Relaxed structures from a DFT study of Cu on Ta's site in Ta2O5 (C2/c)

They can include metastable forms and reference structures, such as a clean host or a free molecule. Learned potentials proposed many of the starting structures, and made any amorphous part.

A periodic cell (CuO50Ta19), relaxed in DD-RSH-CAM with forces of up to 0.19 eV/Å left:
70
Lattice="6.4114 -7.3006 0.0282 -7.7548 -2.4335 5.341 -5.068 -7.3006 -5.3974" pbc="T T T"
O 0.835 -14.151 -4.098
Ta -0.945 -13.319 -4.127
Ta -3.656 -10.835 -3.979
Cu -3.201 -5.984 -3.903
O -1.773 -10.035 -3.363
O -1.808 -14.899 -3.349
O 2.297 -11.982 -2.867
O -4.256 -9.414 -2.819
O -0.846 -12.391 -2.567
O -7.192 -9.956 -2.61
O -0.758 -7.581 -2.55
O -3.3 -11.756 -2.095
O 3.146 -9.423 -2.035
O -3.206 -6.999 -1.837
Ta -7.823 -8.517 -1.484
Ta -1.349 -10.847 -1.446
O 0.424 -10.317 -1.361
O -6.07 -7.802 -1.377
Ta -1.433 -6.137 -1.402
Ta -4.15 -13.209 -1.347
O -6.013 -12.855 -1.265
Ta 2.226 -11.048 -1.348
Ta 2.108 -6.069 -1.282
O 0.349 -5.412 -1.33
Ta -4.274 -8.441 -1.248
O -8.834 -11.833 -0.71
O -2.412 -9.383 -0.67
O 3.919 -6.959 -0.684
O -2.419 -4.53 -0.672
O -2.615 -14.33 -0.646
O -4.886 -10.004 -0.143
O 1.477 -7.523 -0.081
O -4.886 -5.127 -0.134
O 1.46 -2.605 -0.126
O -1.521 -11.934 0.023
O -7.911 -14.352 0.096
O -7.784 -9.445 0.067
O -1.466 -2.172 0.072
O -1.408 -7.024 0.195
O -5.946 -16.016 0.525
O -4.006 -12.596 0.63
O -10.222 -9.983 0.564
O -3.944 -7.636 0.704
O 2.405 -5.141 0.675
O -3.933 -2.748 0.665
Ta -8.546 -10.91 1.193
Ta -8.509 -6.088 1.224
Ta -2.137 -3.632 1.226
O -6.746 -11.6 1.275
O -0.332 -9.196 1.333
Ta -2.124 -8.516 1.267
O -6.715 -6.702 1.296
Ta -4.982 -10.968 1.398
Ta 1.438 -8.543 1.428
Ta -4.941 -6.046 1.441
O -0.337 -4.258 1.359
O -3.139 -10.068 1.993
O -9.375 -7.64 2.037
O -3.075 -5.188 2.025
O -5.636 -9.494 2.531
O 0.795 -7.069 2.65
O -5.552 -4.58 2.575
O -8.552 -5.087 2.724
O -2.138 -7.574 2.826
O -4.616 -6.961 3.349
O -4.606 -2.074 3.327
Ta -2.812 -10.912 3.911
O -1.014 -10.294 3.927
Ta -2.77 -6.077 3.953
Ta -5.638 -3.554 4.111

A periodic cell (CuO50Ta19, net moment 2 μB), relaxed in DD-RSH-CAM with forces of up to 0.33 eV/Å left:
70
Lattice="6.4114 -7.3006 0.0282 -7.7548 -2.4335 5.341 -5.068 -7.3006 -5.3974" pbc="T T T"
Ta -1.046 -13.282 -4.134
O -5.613 -6.885 -4.108
Ta -3.681 -10.804 -3.971
Cu -3.177 -6.046 -3.848
O -1.774 -10.051 -3.37
O -1.808 -14.894 -3.339
O 2.246 -11.927 -2.84
O -4.263 -9.381 -2.839
O -0.829 -12.394 -2.572
O -7.184 -9.956 -2.601
O -0.776 -7.575 -2.567
O -3.299 -11.75 -2.101
O 3.165 -9.397 -2.037
O -3.213 -6.984 -1.843
Ta -7.827 -8.52 -1.476
Ta -1.346 -10.837 -1.447
O -6.068 -7.802 -1.362
Ta -1.429 -6.116 -1.41
Ta -4.134 -13.205 -1.342
Ta 2.215 -11.02 -1.339
O 0.412 -10.279 -1.348
Ta 2.113 -6.085 -1.311
O 0.359 -5.419 -1.317
O -5.997 -12.881 -1.248
Ta -4.277 -8.432 -1.236
O -8.81 -11.854 -0.737
O -2.412 -9.376 -0.684
O 3.924 -6.946 -0.687
O -2.416 -4.519 -0.664
O -2.609 -14.33 -0.642
O -4.876 -10.007 -0.151
O 1.455 -2.658 -0.162
O 1.492 -7.528 -0.083
O -4.886 -5.121 -0.138
O -1.514 -11.927 0.013
O -7.938 -14.34 0.107
O -7.791 -9.446 0.075
O -1.463 -2.154 0.079
O -1.403 -7.022 0.185
O -6.105 -16.01 0.511
O -10.213 -10.095 0.528
O -3.993 -12.593 0.631
O -3.934 -7.638 0.693
O 2.372 -5.154 0.687
O -3.929 -2.737 0.695
Ta -8.544 -10.925 1.188
Ta -8.492 -6.083 1.236
Ta -2.145 -3.626 1.228
O -6.729 -11.617 1.258
O -0.328 -9.204 1.332
Ta -2.113 -8.516 1.257
O -6.703 -6.707 1.292
Ta -4.974 -10.982 1.39
Ta 1.435 -8.539 1.433
Ta -4.933 -6.043 1.429
O -0.344 -4.256 1.37
O -3.131 -10.057 1.99
O -3.063 -5.196 2.022
O -9.332 -7.595 2.057
O -5.65 -9.497 2.504
O -5.543 -4.589 2.554
O 0.8 -7.072 2.658
O -8.516 -5.056 2.726
O -2.125 -7.587 2.825
O -4.609 -6.978 3.343
O -4.603 -2.077 3.33
Ta -2.797 -10.907 3.907
Ta -2.757 -6.093 3.947
O -0.988 -10.289 3.974
Ta -5.607 -3.584 4.108

A periodic cell (CuO50Ta19, charge +2, net moment 2 μB), relaxed in DD-RSH-CAM with forces of up to 0.35 eV/Å left:
70
Lattice="6.4114 -7.3006 0.0282 -7.7548 -2.4335 5.341 -5.068 -7.3006 -5.3974" pbc="T T T"
O 1.177 -13.681 -4.333
Ta -0.986 -13.272 -4.126
Ta -3.579 -10.78 -3.934
Cu -3.219 -6.313 -3.672
O -1.794 -14.876 -3.312
O -1.757 -10.075 -3.341
O -4.256 -9.367 -2.838
O -7.194 -9.959 -2.567
O -0.831 -7.524 -2.575
O -0.75 -12.417 -2.545
O -3.264 -11.763 -2.013
O 3.106 -9.498 -2.01
O -3.283 -6.927 -1.874
Ta -7.846 -8.497 -1.455
Ta -1.371 -10.896 -1.391
O -6.064 -7.815 -1.378
Ta -1.435 -6.084 -1.374
O -6.038 -12.8 -1.254
O 0.44 -10.319 -1.343
Ta 2.113 -6.082 -1.256
O 0.349 -5.422 -1.285
Ta -4.188 -13.177 -1.231
Ta -4.296 -8.463 -1.204
O -8.816 -11.808 -0.774
Ta 2.2 -10.771 -0.844
O -2.415 -9.396 -0.671
O -2.578 -14.284 -0.627
O 3.969 -6.955 -0.627
O -2.466 -4.496 -0.601
O -4.909 -5.146 -0.173
O 1.472 -2.755 -0.18
O -6.185 -15.529 -0.124
O -4.906 -10.01 -0.122
O -4.998 -15.091 0.011
O 1.493 -7.538 -0.049
O -8.055 -14.226 0.113
O -1.506 -11.921 0.094
O -7.841 -9.426 0.107
O -1.511 -2.195 0.131
O -1.452 -7.028 0.186
O -10.262 -10.254 0.547
O -4.004 -12.567 0.689
O -3.954 -7.652 0.688
O 2.414 -5.2 0.764
O -4.005 -2.713 0.769
Ta -8.534 -10.919 1.205
O -6.738 -11.639 1.289
Ta -2.15 -8.528 1.282
O -6.742 -6.748 1.308
Ta -8.532 -6.117 1.278
Ta -1.981 -3.688 1.326
Ta -5.001 -10.964 1.44
O -0.351 -9.179 1.379
Ta -4.982 -6.073 1.437
O -0.256 -4.318 1.464
Ta 1.341 -8.373 1.573
O -3.071 -5.188 2.007
O -3.156 -10.074 2.055
O -9.522 -7.527 2.137
O -5.555 -4.601 2.523
O -5.663 -9.518 2.576
O 0.736 -6.973 2.666
O -2.146 -7.571 2.829
O -8.523 -5.076 2.767
O -4.639 -6.982 3.324
O -4.634 -2.053 3.354
Ta -2.767 -10.94 3.939
Ta -2.791 -6.048 3.919
O -7.406 -3.035 4.029
Ta -5.585 -3.629 4.116

A periodic cell (CuO50Ta19, charge +4, net moment 4 μB), relaxed in DD-RSH-CAM with forces of up to 0.42 eV/Å left:
70
Lattice="6.4114 -7.3006 0.0282 -7.7548 -2.4335 5.341 -5.068 -7.3006 -5.3974" pbc="T T T"
O 1.148 -13.694 -4.333
Ta -0.999 -13.264 -4.133
Ta -3.609 -10.801 -3.931
Cu -3.356 -6.253 -3.582
O -1.796 -14.888 -3.283
O -1.747 -10.034 -3.342
O -4.249 -9.363 -2.842
O -0.858 -7.467 -2.623
O -0.766 -12.409 -2.544
O -7.202 -9.976 -2.534
O -3.259 -11.743 -2.013
O 3.118 -9.512 -1.999
O -3.287 -6.923 -1.832
Ta -1.343 -10.822 -1.474
Ta -7.852 -8.473 -1.474
O 0.45 -10.282 -1.379
O -6.055 -12.796 -1.258
O -6.075 -7.851 -1.337
Ta -1.419 -6.137 -1.28
Ta 2.11 -6.085 -1.267
O 0.349 -5.434 -1.276
Ta -4.204 -13.154 -1.242
Ta -4.286 -8.496 -1.199
O -8.844 -11.784 -0.753
Ta 2.201 -10.779 -0.84
O -2.401 -9.383 -0.675
O -2.551 -14.243 -0.622
O 3.973 -6.973 -0.618
O -2.456 -4.523 -0.641
O -4.902 -5.161 -0.202
O -6.185 -15.548 -0.118
O -4.896 -10.038 -0.125
O 1.497 -7.542 -0.051
O 1.513 -2.635 -0.116
O -5.015 -15.086 0.068
O -8.062 -14.216 0.126
O -1.417 -11.814 0.112
O -8.016 -9.423 0.118
O -1.503 -2.212 0.158
O -1.408 -7.061 0.255
O -10.349 -10.183 0.573
O -3.973 -12.569 0.683
O -3.932 -7.683 0.696
O 2.405 -5.187 0.755
O -3.995 -2.728 0.776
Ta -8.398 -5.944 1.139
Ta -8.427 -10.959 1.202
O -6.71 -11.661 1.324
Ta -2.125 -8.573 1.325
O -6.715 -6.778 1.268
Ta -1.997 -3.679 1.346
O -0.335 -9.212 1.405
Ta -4.931 -6.13 1.389
Ta -4.941 -10.96 1.453
O -0.265 -4.325 1.451
Ta 1.342 -8.364 1.568
O -3.101 -5.192 2.002
O -3.148 -10.112 2.053
O -9.52 -7.548 2.114
O -5.614 -4.622 2.437
O -5.654 -9.521 2.562
O 0.742 -6.976 2.677
O -2.162 -7.585 2.848
O -8.566 -5.149 2.765
O -4.649 -6.969 3.321
O -4.652 -2.067 3.36
Ta -2.807 -6.054 3.92
Ta -2.781 -10.975 3.963
Ta -5.599 -3.671 3.968
O -7.417 -3.071 3.981
